Computed values

* AlN in P63mc, cleavage on the (10-14) plane, wurtzite structure, cut between atomic planes 0.38 Å apart, with Al outermost on both sides: r²SCAN cohesive stress at a rigid separation of 1.4 Å 32.4 GPa, cohesive stress at a rigid separation of 1.9 Å 15.5 GPa, cohesive stress at a rigid separation of 2.6 Å 5.88 GPa, cohesive stress at a rigid separation of 3.6 Å 1.27 GPa
* splitting of surface-bound HCHO into surface-bound CH2 and O on the iridium (111) surface already carrying 1.9 ethylcyclopentadienyl ligands per square nanometer, 1.61 nm² surface supercell: optB88-vdW//rev-vdW-DF2 (remark: the same calculation in rev-vdW-DF2 missed its lab check on clean surfaces' barriers; the clean surface's cell may differ in width) difference in gas-referenced transition-state energy between the covered and clean surfaces (covered − clean) 0.04 eV
* monoclinic HfO2 in P2_1/c, (Sc_{Hf} + Cu_{i}) complex, charge -1, spin 1/2, about C1 symmetry, nucleus: O with 4 Hf at 2.09 to 2.30 Å and 1 Cu at 2.27 Å, 2.27 Å from the atom with the most spin: PBEsol on HSE06 geometries (remark: this charge is never the stable one) ¹⁷O hyperfine coupling (A_xx + A_yy + A_zz)/3 -45.6 MHz, electron–nuclear dipolar coupling constant T for ¹⁷O (A∥ = A_iso + 2T) -10.4 MHz, eQV_zz/h at the ¹⁷O nucleus 1.17 MHz, N↑ − N↓ in the atom's Voronoi cell 0.078 electrons
* tetragonal Ta4N3 in I4/mmm, Be_{N}, defect rock-salt structure with ordered vacancies, lowest of the crystallographically distinct sites: optB86b-vdW on r²SCAN geometries (remark: not checked against measurements) dissolution energy of Be with bulk Be and N2 as reference states 3.86 eV
* Al vacancy near the Si3N4/polar-Al0.25Ga0.75N interfaces, 3.2 Å into the Al0.25Ga0.75N from interface 1, the metal face, (0001), of Al0.25Ga0.75N against Si3N4, at a site bonded to 4 N, Fermi level at the VBM of Al0.25Ga0.75N, against fcc Al: HSE (remark: one site in one model; a broken-symmetry spin state; a hybrid's energy for a metal is a doubtful reference; not checked against measurements) formation energy (q = +1) 8.45 eV
* amorphous In-Ga-Zn oxide (In:Ga:Zn = 3:1:1), In atom (bonded to 5 O at 2.01 to 2.20 Å), defect-free, quenched sample 5: HSE06 on r²SCAN geometries (remark: such values missed their lab check, which had only other elements; a learned potential made the glass) ¹¹⁵In quadrupolar coupling constant C_Q -217 MHz
* Ge(100)(2×1) with two Br atoms per dimer (one on each Ge), etch step (*Ge)2(*GeBr)GeBr + H2O(g) + H2O(g) → (*Ge)2(*GeBr)Ge(OH) + HBr(g) + H2O(g) (H2O replacing Br, with a second H2O as the proton's relay), 1.28 nm² supercell: transition-state theory on r²SCAN+rVV10 (remark: this method missed its lab check on barriers; the products lie above the transition state; the saddle may be that of another motion) log₁₀ of the surface reaction rate constant k (s⁻¹) from the adsorbed state at 25 °C -5.6, log₁₀ of the surface reaction rate constant k (s⁻¹) from the adsorbed state at 250 °C 1.5, log₁₀ of the surface reaction rate constant k (s⁻¹) from the adsorbed state at 600 °C 5.2
* non-crystalline In–Ga–Zn oxide with [In]:[Ga]:[Zn] = 1:2:1, O atom (bonded to 1 In and 2 Ga; 3.17 Å from the defect) at interstitial H (charge -1; as a hydroxyl; nearest metals In at 2.6 Å, In at 2.6 Å, Ga at 2.7 Å, Ga at 2.8 Å and Ga at 3.0 Å): LAK on r²SCAN geometries (remark: such values missed their lab check; a learned potential made the glass; metals trap two of the electrons, and in HSE06 such forms are almost never as stable as charge +1; includes a lasting rearrangement of the glass) ¹⁷O C_Q 5.34 MHz
* low-cristobalite SiO2(101) carrying 4.9 single (Q³) SiOH groups per 100 Å², reaction La-O-H* + GaMe3 → La-O-GaMe2* + CH4 (next cycle's ligand exchange; following O-H* + LaCp3 → O-La(C5H5)2* + CpH and then O-La(C5H5)2* + H2O → O-La(C5H5)(OH)* + CpH and then O-La(C5H5)(OH)* + H2O → O-La(OH)2* + CpH; the grafted La is bonded to two O and two OH of the surface), 1.63 nm² surface cell: transition-state theory on rev-vdW-DF2//r²SCAN+rVV10 (remark: r2SCAN+rVV10 missed its lab check on barriers; the starting surface has a lower form) log10 k for the surface reaction of the adsorbed reactant (k in s⁻¹, 400 °C) 4.1
* hexagonal Ti2AlC in P6_3/mmc, Nb_{i}: optB86b-vdW on r²SCAN geometries (remark: not checked against measurements; it pushes an atom of Ti off its site) solution energy of Nb relative to bulk Nb 2.10 eV
* six-coordinate site of α-AlF3(01-12), reaction Al(acnac)2* + F* + Hacnac(g) → Al(acnac)3* + HF(g) (acnac = 4-iminopent-2-en-2-olate) at a top Al atom (originally bonded to 6 F), surface unit cell of 1.92 nm²: rev-vdW-DF2//r²SCAN+rVV10 (remark: not checked against measurements; a state may be metastable; crowded by its periodic images) reaction energy of the ligand's uptake 1.96 eV
* reaction Al(CH3CH(CH2)CH3)3* → Al(CH3CH(CH2)CH3)2* + CH3CH(CH2)CH3* on Al/Ni-terminated NiAl(110) precovered with 1.2 iPr-dad per nm², 1.64 nm² cell, iPr-dad: 1,4-diisopropyl-1,4-diazabutadiene: harmonic transition-state theory on RPBE//rev-vdW-DF2 (remark: any barrier to entering the layer is left out; may be too fast, as any rise to the separated fragments isn't counted) log10 of the reactive sticking coefficient at 300 °C, neglecting site blocking by the layer -30.5